Simulation summary

crystal; symmetry; system; theory; remark; result
InGa2AlSb4; P1; neutral Ga interstitial, 32-atom cell, from the pure elements; PBEsol; doubtful; formation energy 1.26 eV
aluminum tantalate; C2/m, No. 12; (100) surface, 17.4 Å film; PBEsol; -; electron affinity 3.92 eV
VCoNiSi3; R3m; -; HSE03; -; calculated energy gap 0.56 eV
Co3Re; Imm2; -; PBE; -; "DOS near EF (about ±0.4 eV) 1.184 states/eV per atom; spin polarization P close to the Fermi level -16.31 %; maximum local spin moment 0.957 Bohr magnetons; polarization-averaged intraband plasma energy 4.804 eV; product of resistivity and electron mean free path, averaged over directions 7.192 10⁻¹⁶ Ω m²"
Hf5Co4Ni; P4/mmm, No. 123; -; PBEsol; -; "unit-cell edge length a 3.104 Å; unit-cell parameter c 15.66 Å"
Na3TlTe3; Pm-3m, No. 221; -; PBE; -; compression modulus 21 GPa
hexagonal sodium phosphide; P63/mmc, No. 194; -; PBE; -; "calculated largest spacing between adjacent energy levels near the Fermi level 0.418 eV; calculated gap between the highest occupied and lowest unoccupied levels 0.418 eV"
GaAl5Sb6; Pm; -; PBE0; -; "calculated largest spacing between adjacent energy levels near the Fermi level 2.203 eV; calculated gap between the highest occupied and lowest unoccupied levels 2.203 eV"
Sc5AlN6; P2/m, No. 10; neutral Sc vacancy (site 2 of 3), 24-atom cell, from the pure elements; PBEsol; doubtful; formation energy 9.95 eV
In4NP2As; R3m, No. 160; (11-20) surface, 8.1 Å film; RPBE; -; electron affinity 4.10 eV
silicon carbide; Pm, No. 6; -; r2SCAN; -; DOS near EF (about ±0.4 eV) 0.116 states/eV per atom
ScNbSi2; Pmc21, No. 26; -; MACE-MPA-0 (machine-learned potential); -; formation energy per atom -0.70 eV per atom
Re2Al; I4/mmm, No. 139; -; PBEsol; -; DOS near EF (about ±0.4 eV) 0.429 states/eV per atom
β-indium monoselenide; P63/mmc, No. 194; atomically thin sheet, 2 layers; HSE06@PBE; -; ionisation energy 6.04 eV
Sr6SiGeO2; Imm2, No. 44; -; PBEsol+D3(BJ); -; formation energy per atom -1.69 eV per atom
In5P2As3; Cm; neutral In-on-As antisite (site 3 of 3), 30-atom cell, from the pure elements; PBEsol; doubtful; formation energy 2.06 eV